Computed values

crystal, space group, method, average DOS within approximately ±0.2 eV of the Fermi level [states/eV per atom]
Sc2InB2N5, Immm, DFT (PBEsol), 0.116